Simulation summary

Task: estimate the r2SCAN+rVV10 with HSE06 band edges result for Pb (111) on top of ZrO2 (100) (polar orthorhombic hafnia structure).
Answer: electron Schottky barrier 1.23 eV

Task: estimate the r2SCAN+rVV10 result for In (101) on top of BaO-terminated BaZrO3 (001) (cubic perovskite structure) (remark: this method failed a lab check: a work of adhesion's change between two substrates).
Answer: W_sep 0.68 J m-2, work of adhesion (capped at twice the metal surface energy) 0.68 J m-2 and Young contact angle θY 72 degrees

Q: What does r2SCAN+rVV10 give for ThSe (100) [Fm-3m] on K2S (110) [Fm-3m] (remark: this method failed a lab check: work of separation)?
A: The W_sep is 0.57 J m-2.

Task: estimate the r2SCAN+rVV10 result for ZrRh3 (111) [Pm-3m] on MoTe2 (0001) [P63/mmc].
Answer: shortest distance across the interface 2.61 Å and interface dipole 0.24 eV